Computed values

## alpha-quartz SiO2 (No. 154), point defect S_{O}, optimal growth conditions for doping, S at -1.14 eV and O at -4.53 eV on a chemical-potential scale where the pure elements are 0
r2SCAN with HSE06 band edges results
remark: an unsure finite-size correction; not checked against measurements
formation energy with Fermi level at valence band top (charge +2): -1.31 eV

## thermal ALD Co from (EtCp)2Co and HCOOH on Co(0001) substrates, doses: 10 Pa for 2 s then 100 Pa for 10 s, with 5 s purges
a mean-field microkinetic model on optB88-vdW//rev-vdW-DF2 (worse than guessing on published processes) results
remark: this model missed its lab check; the model has no sink for the precursor's carbon, so any that stays limits growth; no sign that the precursor is stable; saturation is unsure, as dense layers rebuild the surface
highest temperature of the ALD window (scanned from 50 to 400 °C): 400 °C

## W (No. 229), ordered substitutional alloy with Pd occupying 1/16 of the W sites, W15Pd cell in Pm-3m, no net charge, uniaxial-stress tension in [100], other stress components zero
r2SCAN meta-GGA results
volume change (at 15% tensile strain): 4.0 %
volume change (at 17.5% tensile strain): 4.0 %

## In-Ga-O in the amorphous phase (In:Ga at. ratio 2:1), In atom (bonded to 6 O; to 5 O without the defect; 3.93 Å from the defect) at interstitial H (charge -1; as H on metal; nearest metals In at 1.8 Å, In at 2.0 Å, Ga at 2.7 Å, In at 3.5 Å and In at 3.6 Å)
r2SCAN meta-GGA results
remark: not checked against measurements; a learned potential made the glass; usually not the lowest form at this charge; includes a lasting rearrangement of the glass; without the cell's charged background, about 0.2 eV higher per unit of positive charge; with the core hole its sign may differ
initial-state In 1s binding-energy shift (relative to its element's mean in the defect-free film): -0.19 eV
initial-state In 1s binding-energy shift (relative to the same atom without the defect): -0.15 eV

## a-In–Ga–Zn–O with cation ratio In:Ga:Zn = 3:1:1, Zn atom (bonded to 5 O at 1.98 to 2.17 Å), no defects, quench #7
LAK on r2SCAN geometries results
remark: such values missed their lab check; a learned potential made the glass
quadrupole coupling C_Q of ⁶⁷Zn: 23.7 MHz

## cubic BN (No. 216), point defect Fe_{B}, spin-polarized, total moment 0 μB at charge state +1 and 1 μB at charge state 0, not the lowest-energy structure but a metastable one at charge state 0
HSE06 hybrid DFT results
remark: a lower electronic state was found
mass-weighted displacement ΔQ between the charge states (+1/0): 0.89 amu^½ Å
largest displacement of an atom between the charge states (+1/0): 0.10 Å

## HfZrO4 (No. 7), nearest-neighbor Si_{Hf}–Si_{Hf} pair, polar orthorhombic phase, Hf and Zr in alternate (001) planes, charge +1, spin 1/2, about C1 symmetry, nucleus: Si with 5 O at 1.68 to 1.81 Å, part of the defect, 1.81 Å from the atom with the most spin
HSE06 hybrid DFT results
remark: a lower, rearranged state exists; the isotropic part lacks core polarization
principal ²⁹Si hyperfine value (smallest in size): 31.4 MHz
principal ²⁹Si hyperfine value (middle in size): 32.4 MHz
principal ²⁹Si hyperfine value (largest in size): 33.3 MHz

## clean Y2O3(111) (bixbyite, space group Ia-3), F atom (in C5HF6O2; bonded to C, and to Y of the surface) of reacted hexafluoroacetylacetone (enol) (split into C5HF6O2 (on Y) and H (on O)), areal coverage of 0.52 per square nanometer
r2SCAN ΔSCF on r2SCAN+rVV10 geometries results
remark: its lab check passed, but had no case like this; other products may be lower
core-level F 1s binding energy (from the vacuum level of the adsorbate-free surface, calibrated to one measured line): 693.75 eV

## LaAlO3 with an amorphous structure, reaction Al-O + HCl → Al-Cl + H-O of one molecule with one Al-O bond, bare glass, at a typical 1.76 Å Al–O bond, attacked Al bonded to 4 O, leaving O to 2 Al and 1 La at 120° and 134° to the bond
r2SCAN+rVV10 results
remark: a learned potential made the glass
Bader charge of the attacked Al: 2.46 e
Bader charge of the leaving O: -1.63 e

## AlN with dual cation substitution by Ca (8.33%) and Zr (8.33%) in the layered-hexagonal (h-BN-type) phase, layers held planar, Al40Ca4Zr4N48 SQS supercell, one configuration, coherent with wurtzite (0001) at +2% biaxial strain
r2SCAN+rVV10 results
volume per cation site: 20.62 Å³
c/a ratio: 1.361
mean in-plane stress (positive if tensile): -15.3 GPa

## a-In–Ga–Zn–O with cation ratio In:Ga:Zn = 5:1:6, Zn atom (neighbours O at 1.99, 2.06 and 2.07 Å; H at 1.64 Å; nearest metal In at 2.90 Å; 1.64 Å from the defect) at an O vacancy with one H 2.7 Å away (charge -1; as H on metal; the missing O was bonded to 1 In, 1 Ga and 1 Zn; the metals nearest to the vacant site are Ga at 1.6 Å, Zn at 1.7 Å, In at 2.3 Å, Zn at 3.2 Å and Zn at 3.7 Å)
r2SCAN ΔSCF results
remark: not checked against measurements; a learned potential made the glass; it may ionize in a larger cell; metals trap two of the electrons, and in HSE06 such forms are almost never as stable as charge +1; without the cell's charged background, about 0.2 eV higher per unit of positive charge
core-level Zn 2p binding-energy shift (relative to its element's mean in the defect-free film): -0.16 eV

## CF on Pt(111)
optB88-vdW//rev-vdW-DF2 results
remark: the same calculation in rev-vdW-DF2 missed its lab check
formation energy (against CH4(g), HF(g) and H2(g)): 1.19 eV

## Re(0001) with 3.8×10¹⁴ F/cm² on its terrace, etch step *ReF4 + *F → ReF5(g) (the Re is an adatom, and takes F from the terrace), surface area of 1.05 nm² per cell
r2SCAN+rVV10 results
Re-F distance at the transition state (a bond that the reaction forms): 2.41 Å
Re-F distance at the transition state (a bond that the reaction breaks): 2.09 Å
lower bound on the transition state's imaginary frequency: 105 cm-1

## polar orthorhombic (Pca21) HfO2 with Ba on 6.25% of the cation sites and Ta on 12.5% of the cation sites, σ = 0, Hf26Ta4Ba2O64 SQS (one configuration), homogeneous P reversal through P4_2/nmc
HSE06 on r2SCAN+rVV10 geometries results
remark: not checked against measurements; the tetragonal structure is no minimum here, so the path may pass by others
switching barrier: 44.3 meV per formula unit

## GaN, nearest-neighbor Be_{Ga}–Mg_{Ga} pair, charge -1, spin 1/2, about C1 symmetry, nucleus: Ga with 4 N at 1.94 to 1.96 Å, 3.43 Å from the atom with the most spin
DD-PBE0 on HSE06 geometries results
quadrupole coupling eQVzz/h of ⁶⁹Ga: -8.59 MHz
net spin on the atom (in its Voronoi cell): -0.002 electrons

## Ir(acac)(CO)2(a) → Ir(acac)(CO)(a) + CO(a) over Ir(111) carrying a preadsorbed B layer of 23.0 per nm², 1.61 nm² cell, acac: acetylacetonate
harmonic transition-state theory on optB88-vdW//rev-vdW-DF2 results
remark: the same calculation in rev-vdW-DF2 missed its lab check on clean surfaces' barriers; the layer has a lower arrangement that the search missed; the barrier may be far too high, as the path may not begin at the reactant's lowest pose; the surface itself rearranges; the search may have missed a lower arrangement of the layer; may be too fast, as any rise to the separated fragments isn't counted
log10 of the forward rate constant in s⁻¹ (200 °C): 7.8
log10 of the forward rate constant in s⁻¹ (300 °C): 8.9
log10 of the forward rate constant in s⁻¹ (400 °C): 9.8
log10 of the reaction probability per collision from the gas (300 °C): 0.0

## InGaZnO4 (amorphous, quench rate = 3 K/ps), In atom (bonded to 6 O; to 7 O without the defect; 3.11 Å from the defect) at an O vacancy (charge 0; the missing O was bonded to 2 In and 1 Ga; nearest metals In at 1.4 Å, In at 2.3 Å, Ga at 2.4 Å, In at 3.1 Å and Zn at 3.2 Å)
HSE06 on r2SCAN geometries results
remark: such values missed their lab check, which had only other elements; a learned potential made the glass; the sign means little, as η is near 1
quadrupole coupling C_Q of ¹¹⁵In: -172 MHz

## monoclinic HfO2 (No. 14), nearest-neighbor Ca_{Hf}–Zr_{Hf} pair, charge -1, spin 1/2, about C1 symmetry, nucleus: Zr with 7 O at 1.95 to 2.30 Å, part of the defect, 3.83 Å from the atom with the most spin
PBEsol on HSE06 geometries results
remark: this charge is never the stable one; the isotropic part lacks core polarization
axial ⁹¹Zr hyperfine coupling b (A∥ = a + 2b): -0.07 MHz

## H2 on I-precovered (7.3 nm⁻²) Al-terminated γ-TiAl(110), in-plane cell area 1.37 nm²
optB88-vdW//rev-vdW-DF2 results
remark: the same calculation in rev-vdW-DF2 missed its lab check on clean surfaces; the surface itself rearranges; the layer rearranges into a lower form than its reference; an adsorbed state may be short-lived; the search may have missed a lower arrangement of the layer; may include a further rebuilding of the surface
adsorption energy (negative if bound): -0.06 eV
change in adsorption energy from the clean surface (positive if weaker): -0.01 eV

## gaseous NiH(dmamp)⁺, doublet, cation of: (1-dimethylamino-2-methyl-2-propoxo)hydridonickel
ωB97X-D3(BJ) results
Hirshfeld charge on the Ni atom: 0.51 e
Hirshfeld charge on the lone H on the central Ni: 0.05 e
Hirshfeld charge on the 1-dimethylamino-2-methyl-2-propoxo ligand: 0.44 e
Hirshfeld spin population on the Ni atom: 1.01
Hirshfeld spin population on the lone H on the central Ni: -0.05
Hirshfeld spin population on the 1-dimethylamino-2-methyl-2-propoxo ligand: 0.03

## In interstitial near the amorphous HfO2/amorphous InGaZn4O7 interface, d = 0.4 Å from interface 1 into a-HfO2, bonding: 4 O (q = +3), 3 O (q = +1)
HSE06 hybrid DFT results
remark: one site in one model; one charge is only metastable; includes a wider rearrangement of the stack; the defect moves or rebonds away from this site; not converged with the cell's size; this method missed its lab check
transition level above valence band of amorphous InGaZn4O7 (+2/+1): 2.52 eV
transition level below conduction band of amorphous InGaZn4O7 (+2/+1): -0.05 eV
transition level above valence band of amorphous HfO2 (+2/+1): 2.24 eV
transition level below conduction band of amorphous HfO2 (+2/+1): 3.32 eV

## elementary step CH3OH* → CH2OH* + H* on F-covered Rh(111) with 11.9 preadsorbed F atoms per nm², in-plane cell area 1.01 nm²
harmonic transition-state theory on optB88-vdW//rev-vdW-DF2 results
remark: the same calculation in rev-vdW-DF2 missed its lab check on clean surfaces' barriers; includes a transfer of charge that depends on the cell, and is probably overstated; the barrier may be too high, as the path starts above the reactants' lowest state; only an estimate, as no saddle converged
log10 of the backward rate constant in s⁻¹ (300 °C, per site at unit coverages): 2.0

## In-Ga-O in the amorphous phase (In:Ga at. ratio 1:2), Ga atom (bonded to 6 O; 3.76 Å from the defect) at an O vacancy holding two H (charge 0; as two H on metals; the missing O was bonded to 2 In and 1 Ga; nearest metals Ga at 1.9 Å, Ga at 2.7 Å, In at 2.9 Å, Ga at 3.2 Å and In at 3.3 Å)
r2SCAN meta-GGA results
remark: such values missed their lab check; a learned potential made the glass
quadrupole coupling C_Q of ⁷¹Ga: 16.4 MHz
field-gradient asymmetry η: 0.15

## β-Si3N4, nearest-neighbor Mg_{Si}–Si_{N} pair, charge +1, on the N site with 3 Si at 1.73 Å, atom: Mg with 4 N at 2.05 to 2.52 Å and 2 Si at 2.50 to 2.51 Å, part of the defect
r2SCAN meta-GGA results
Bader charge of Mg (ground state): 1.60 e

## substoichiometric polar Pca2_1 ZrO2 with uncompensated oxygen vacancies occupying 3.12% of the O sublattice, (111) film, biaxial strain of 0%, Zr32O62 cell, uniform switching where the spacer layers take over the polar role and vice versa
r2SCAN+rVV10 results
mean travel of the anions relative to the cations: 0.587 Å
effective charge of an anion over its travel: -2.04 e

## O out-diffusion at Si-terminated IrSi(011), b < a < c setting, least strongly bound O of an adlayer of 5.1 nm⁻² (4/cell), others kept on the surface, most stable subsurface site (≤ 2.15 Å deep) → most stable surface site
RPBE on rescaled rev-vdW-DF2 geometries results
remark: not checked against measurements; the layer reconstructs the surface, and other reconstructions may be lower; a whole plane shifted sideways, so it may depend on the slab's size; metastable, as a structure with another adatom moved lies lower; the saddle leads to a state with another adatom moved; not the effective barrier, as the route passes a lower minimum that would trap the atom
energy of the saddle point relative to the starting site (without zero-point energy): 0.15 eV

## monoclinic ZrO2 (P21/c), Si on Zr's site next to a vacancy of O, charge -1, spin 1/2, on the O site with 3 Zr at a mean 2.09 Å, about C1 symmetry, nucleus: O with 1 Si at 1.72 Å and 2 Zr at 2.11 to 2.15 Å, 1.72 Å from the atom with the most spin
r2SCAN on HSE06 geometries results
remark: in a test radical the isotropic part was over 25% off the all-electron value
isotropic ¹⁷O hyperfine coupling a: -12.1 MHz
axial ¹⁷O hyperfine coupling b (A∥ = a + 2b): -1.89 MHz

## bond cleavage in SiI3OH* yielding SiI3* and OH* on a hexagonal MoSi2(10-11) surface terminated by Si atoms
RPBE//rev-vdW-DF2 results
remark: not checked against measurements; the surface itself rearranges; an adsorbate has partly split
reaction energy (each species adsorbed separately): -0.32 eV

## a-In–Ga–Zn–O with cation ratio In:Ga:Zn = 1:2:1, Ga atom (bonded to 4 O; 3.53 Å from the defect) at an O vacancy holding one H (charge -1; as H on metal; the missing O was bonded to 2 In and 1 Ga; nearest metals Zn at 1.6 Å, Ga at 1.7 Å, In at 2.3 Å, In at 2.5 Å and In at 3.7 Å)
LAK on r2SCAN geometries results
remark: such values missed their lab check; a learned potential made the glass; metals trap two of the electrons, and in HSE06 such forms are almost never as stable as charge +1
quadrupole coupling C_Q of ⁷¹Ga: 11.8 MHz

## diffusion of the O interstitial or interstitialcy along the Σ11 (113)[1-10] symmetric tilt grain boundary in rock-salt TiN
r2SCAN meta-GGA results
remark: not checked against measurements
migration barrier (along [1-10]): 1.44 eV
migration barrier (along [33-2]): 3.01 eV
migration barrier in the easiest direction minus the bulk's: 0.38 eV
migration barrier in the easiest direction minus the bulk's, plus the segregation energy: -6.02 eV

## 4H-SiC, nearest-neighbor Ga_{Si}–Sc_{Si} pair, 4H polytype, charge -1, spin 1/2, on the hexagonal site of Si and the quasi-cubic site of Si, about Cs symmetry, nucleus: Sc with 4 C at 2.10 to 2.17 Å, part of the defect, 2.12 Å from the atom with the most spin
DD-PBE0 on HSE06 geometries results
remark: transition-metal guests' couplings missed their lab check
isotropic ⁴⁵Sc hyperfine coupling a: 28.5 MHz
axial ⁴⁵Sc hyperfine coupling b (A∥ = a + 2b): 31.5 MHz

## N on O's site with added H near the interface of amorphous SiO2 on β-Ga2O3(-201), site 3.1 Å deep in the β-Ga2O3 layer from interface 1
HISS results
remark: one site in one model; a metastable level in HSE06; the passivant doesn't stay bonded at the defect; the same calculation in HSE06 missed its lab check
transition level above valence band of β-Ga2O3 (+2/+1): 1.67 eV
transition level above valence band of β-Ga2O3 (+1/0): 1.69 eV